Calculated properties

- rhombohedral SrMgBr₂ (space group R3̄m): LDA (VWN) harmonic average of the effective mass of holes over crystal directions 0.527 m0